Calculated properties

hexagonal WSe2 (2H, P63/mmc) with 6.25% Sb occupancy of the Se site (2.0×10²¹ Sb atoms/cm³) (layered bulk, periodic dopants (q = 0), undoped r2SCAN+rVV10 cell, w/o SOC) was studied in r²SCAN on r²SCAN+rVV10 geometries (remark: the same calculation in HSE06 missed its lab check; the sampled k-points may miss some valleys), where its conductivity effective mass of the undoped host with an equal hole concentration in jellium equals 0.911 m_e and its unscreened Drude plasma frequency of the pure host with equivalent jellium-compensated hole doping equals 1.75 eV.
a free-standing ZrO2 slab (parent phase: polar orthorhombic Pca21, orientation: (010), cation layers: 6) (polar axis ∥ c, double-sided H2O adsorption at 4 per 27 Å² per face) was studied in LDA on r²SCAN+rVV10 geometries (remark: the same calculation in r2SCAN+rVV10 missed its lab check; the bare film is only metastable), where its ΔE_ads per H2O vs. the bare slab (exothermic if negative) equals -1.557 eV.
Li on Ga's site next to O on N's site in wurtzite GaN in P63mc (charge 0, spin 1/2, about Cs symmetry, nucleus: O with 3 Ga at 1.95 to 1.97 Å and 1 Li at 2.01 Å, part of the defect, 3.49 Å from the atom with the most spin) was studied in r²SCAN on HSE06 geometries, where its ¹⁷O nuclear quadrupole coupling e²Qq/h equals 4.16 MHz and its N↑ − N↓ in the atom's Voronoi cell equals 0.003 electrons.
Within r²SCAN+rVV10, a free-standing (111) film of 5 cation layers cut from cubic (fluorite, Fm-3m) CeO2 (at -2% biaxial strain, bare) (remark: not checked against measurements; the k-mesh can miss a band edge) is found to have an electron affinity from the bulk CBM, averaged over both surfaces of 4.63 eV.
Within HSE06 ΔSCF on r²SCAN+rVV10 geometries, an O atom (in O2; bonded to O; accepting an H bond from N) of reacted O3 (split into H2NO (with NH2 from the slab, with no bond to the surface) and O2 (on Si)) on β-Si3N4(10-10) with 4.5 NH2 and 4.5 NH per nm² (coverage 0.76 per nm²) (remark: its lab check passed, but had no case like this; other products may be lower; less sure, as electrons probably drifted into a level that the hole pulls down) is found to have a BE(O 1s) relative to E_vac of the surface prior to adsorption (single-line experimental calibration) of 536.40 eV.
Within HSE06 on r²SCAN geometries, a Ga atom (bonded to 4 O; 3.98 Å from the defect) at an O vacancy with one H 3.7 Å away (charge -1; as H on metal; the missing O was bonded to 1 In, 1 Ga and 2 Zn; the metals nearest to the vacant site are Zn at 1.6 Å, In at 2.0 Å, In at 2.2 Å, Zn at 2.3 Å and Ga at 3.0 Å) in amorphous 4:2:3 indium-gallium-zinc oxide (remark: such values missed their lab check; a learned potential made the glass; it may ionize in a larger cell; metals trap two of the electrons, and in HSE06 such forms are almost never as stable as charge +1) is found to have a C_Q (e²qQ/h) of ⁷¹Ga of -14.7 MHz.
The recoil ejection of Cl from the surface of rearranged form of bare β-Ga2O3(010), then modified (O replaced by 2 Cl: 2.9 per nm²) (single recoil event of 5.041 eV, outermost Cl knocked outward at 0° to the surface normal, 1 Cl-Ga bond to the substrate, 1.37 nm² supercell at 0 K) was studied in r²SCAN molecular dynamics, where its site-projected magnetic moment of the Cl (atomic spheres) at 10.12 fs equals 0.00 Bohr magnetons, its site-projected magnetic moment of the Cl (atomic spheres) at 22.29 fs equals 0.00 Bohr magnetons, its site-projected magnetic moment of the Cl (atomic spheres) at 37.25 fs equals 0.00 Bohr magnetons, its site-projected magnetic moment of the Cl (atomic spheres) at 55.08 fs equals 0.43 Bohr magnetons, its site-projected magnetic moment of the Cl (atomic spheres) at 82.08 fs equals 0.56 Bohr magnetons and its site-projected magnetic moment of the Cl (atomic spheres) at 118.08 fs equals 0.62 Bohr magnetons.
Within RPBE, F on the S site adjacent to N on the S site (FS–NS) in 2H-MoS2 in #194 (C_3v-symmetric center with charge 0, 2H host at measured lattice parameters) is found to have a ⟨d(N–Mo)⟩ over 3 Mo neighbors of the defect N of 1.983 angstrom and a ⟨d(F–Mo)⟩ over 3 Mo neighbors of the defect F of 2.300 angstrom.
gaseous Sn(vinyl) (name: vinyltin) was studied in binary-encounter-Bethe (BEB) theory on G0W0 levels//ωB97X-D3(BJ) (remark: not checked against measurements), where its total electron-impact ionization cross section at 50 eV equals 10.5 Å², its total electron-impact ionization cross section at 70 eV equals 10.4 Å², its total electron-impact ionization cross section at 100 eV equals 9.52 Å², its total electron-impact ionization cross section at 200 eV equals 7.01 Å², its total electron-impact ionization cross section at 500 eV equals 3.89 Å² and its total electron-impact ionization cross section at 1000 eV equals 2.31 Å².
Within CCSD(T) with measured sublimation enthalpies and rev-vdW-DF2's formation energy of the solid, the reaction TaH3Cp2(g) + 4 SiH3Cl(g) → TaSi2(s) + 2 CpH(g) + 2 SiH2Cl2(g) + 9/2 H2(g) is found to have a ΔH_rxn(298 K) of -0.91 eV.
Within DFT-r2SCAN, bulk GaN (P63mc) in which boron occupies 6.25% of the gallium positions (impurity density 2.7×10²¹ cm⁻³) (non-SOC calculation, ordered array of neutral impurities, host at its undoped r2SCAN lattice constants) (remark: not checked against measurements) is found to have a free carriers per dopant in the host bands of 0.00.
Within r²SCAN+rVV10, a shorted metal-ferroelectric-metal structure of Pca2_1 Hf0.5Zr0.5O2(001) with W(110) as top and bottom electrodes (8 cation planes thick, ordered alloy, bcc W strained to fit the film, abrupt single-domain model, polarization counted from cubic fluorite, with Mo in place of all the outermost cations and 1 O added for each outermost cation at its top interface, polarized away from the top interface, planes counted from the interface that the polarization points away from) (remark: not checked against measurements) is found to have a DOS at the Fermi level in cation layer 1 of 1.9 per eV per cation, a DOS at the Fermi level in cation layer 2 of 0.056 per eV per cation, a DOS at the Fermi level in cation layer 3 of 0.0031 per eV per cation, a DOS at the Fermi level in cation layer 4 of 0.00022 per eV per cation, a DOS at the Fermi level in cation layer 5 of 6e-05 per eV per cation and a DOS at the Fermi level in cation layer 6 of 0.00059 per eV per cation.
An In atom (bonded to 6 O; 3.99 Å from the defect) at an O vacancy holding one H (charge +1; as H on metal; the missing O was bonded to 3 In and 1 Zn; nearest metals In at 2.0 Å, In at 2.3 Å, Zn at 2.6 Å, In at 2.7 Å and In at 3.6 Å) in amorphous In-Zn-O with In:Zn = 1:3 was studied in HSE06 on r²SCAN geometries (remark: such values missed their lab check, which had only other elements; a learned potential made the glass), where its ¹¹⁵In NQCC (C_Q) equals -203 MHz.
Within rev-vdW-DF2 with HSE06 band edges, Sr on Zn's site in MgZn7Se8 in F-43m (an ordered alloy, on the 4b site with 4 Se neighbours at a mean 2.47 Å, with the pure elements as reservoirs) (remark: not converged with the cell's size; not checked against measurements) is found to have a formation energy with the Fermi level at midgap of -1.17 eV and a stable charge state q at midgap EF of 0.00 e.
Within r²SCAN+rVV10, the band of the symmetric C-H stretch of CH3 bonded to Si (2 modes per cell) at the reacting site after the step O-H* + SiMe3(OEt) → O-SiMe2(OEt)* + CH4 on amorphous SiO2 with 4.1 OH per nm² (1.5 nm² cell) (remark: such values missed their lab check in r2SCAN+rVV10; one small patch, and a learned potential made the glass; the product may have lower forms) is found to have a harmonic freq. (intensity-weighted avg.) of 3029 1/cm, an anharmonic vibrational frequency in the Morse approximation of 2904 1/cm and a harmonic wavenumber with deuterium substituted for hydrogen of 2177 1/cm.
Within TASK, interstitial H near the interface of SiO2 on relaxed Si0.5Ge0.5(001) (1.0 Å into amorphous SiO2 from interface 2, bonded to 1 Ge + 1 Si at charge +1 and to 1 Si at charge -1) (remark: one site in one model; the same calculation in HSE06 missed its lab check) is found to have a U_eff (q = 0) of 0.13 eV.
An O atom (bonded to 2 Al at 1.76 Å and 1 In at 2.15 Å; 4.3 Å from the defect's centre; 1.3 Å into the amorphous Al2O3 from the interface) at an In dangling bond (backed by two P and one O) (charge 0; spin moment 1 μB; 0.4 Å into the InP from the interface) in a stack of Al2O3 on the In-terminated InP(001) surface was studied in PBEsol ΔSCF on HSE06 geometries (remark: atoms' shifts narrowly missed their lab check; one small model of the interface; the mean of any spin-split line), where its O 1s core-level shift (CLS) referenced to the same atom in the defect-free cell equals 0.03 eV.
Within transition-state theory on r²SCAN+rVV10, the reaction W-O + H2 → W-H + H-O of one molecule with one W-O bond in WO3 in the amorphous state (representative 1.69 Å W–O bond, attacked W with 5 O neighbours, leaving O with 1 W neighbours) (remark: not checked against measurements; a learned potential made the glass; its cells are open ones, with large voids; reducing the cations instead may be far more favourable; the attacked bond doesn't fully break; no tunnelling or back reaction) is found to have a log10 of the frequency factor in s⁻¹ at 25 °C, zero-point term included of 11.0, a log10 of the frequency factor in s⁻¹ at 400 °C, zero-point term included of 10.8 and a log10 of the frequency factor in s⁻¹ at 900 °C, zero-point term included of 10.6.
A Zn atom (bonded to 4 O; 2.31 Å from the defect) at an O vacancy holding two H (charge +2; as one H on metal and a hydroxyl; the missing O was bonded to 1 In and 2 Zn; nearest metals Zn at 1.7 Å, In at 2.1 Å, Zn at 2.5 Å, In at 3.4 Å and In at 3.5 Å) in amorphous In-Zn-O with In:Zn = 2:1 was studied in DFT-r2SCAN (remark: not checked against measurements; a learned potential made the glass; without the cell's charged background, about 0.2 eV higher per unit of positive charge; with the core hole its sign may differ), where its Zn 1s binding energy shift without final-state effects, relative to the Zn average in the defect-free film equals 0.46 eV and its defect-induced initial-state shift in the Zn 1s binding energy of the same atom equals 0.16 eV.
A C atom (in C11H24N3Zr; bonded to 3 H and N; one of 6 alike) of reacted ZrCp(NMe2)3 (turned into C11H24N3Zr (with H from the slab, on O)) on OH-terminated amorphous Al2O3 (7.2 OH nm⁻²) (coverage 0.45 × 10¹⁴ cm⁻²) was studied in r²SCAN+rVV10 (remark: one small patch, and a learned potential made the glass; the surface is metastable, as it has a lower form; other products may be lower), where its smallest bonded C–H distance equals 1.09 angstrom, its maximum bond distance r_max(C–H) equals 1.10 angstrom, its carbon–nitrogen bond length equals 1.47 angstrom and its z coordinate relative to the highest non-hydrogen atom of the slab without adsorbate equals 0.5 angstrom.
the gas-phase dissociative ionization e⁻ + Y(NEtMe)2(OH) → Y(NEtMe)2⁺ (rearranged) + OH + 2 e⁻ was studied in ωB97M-V//ωB97X-D3(BJ) (remark: not checked against measurements), where its thermodynamic energy threshold E_thr at 0 K equals 10.26 eV.
Within rev-vdW-DF2, the surface reaction CH2CHCH_ads → CH2CHC_ads + H_ads on single-crystal Pt(111) (remark: this method missed its lab check) is found to have an activation energy from the adsorbed reactant of 0.48 eV.
Within ωB97M-V/SMD//B3LYP-D4, the aqueous cleavage of the Ti-N bond of Ti(OH)3-NHTi(OH)3 (a cluster model of the oxidised surface of a nitride of Ti) by OH⁻ (3 further explicit waters, etchant at 1 mol/L, hydrolysis) (remark: this method missed its lab check; the metal has fewer neighbors than in many solids, so may react far more easily than its film; the metal may hold too few waters; ωB97M-V's barriers on metals are below measured ones; forms with a further bridge, which can be much lower, were left out) is found to have a gas-phase ΔEel part of the activation Gibbs energy at 25 °C of 16.3 kJ/mol, a continuum solvation contribution to the Gibbs energy of activation at 25 °C of 24.7 kJ/mol, a zero-point energy contribution to the Gibbs free energy of activation at 25 °C of -17.4 kJ/mol and a −TΔS contribution to ΔG‡ at 25 °C of -10.0 kJ/mol.
Within optB88-vdW//rev-vdW-DF2, Rh(acac)(cod) adsorbed on Rh(111) precovered with 4.5 C2H5 per nm² (1.57 nm² cell, acac: acetylacetonate, cod: 1,5-cyclooctadiene) (remark: the same calculation in rev-vdW-DF2 missed its lab check on clean surfaces; it binds differently on the clean surface) is found to have a change in adsorption energy relative to the clean surface (positive = weaker binding) of 1.67 eV.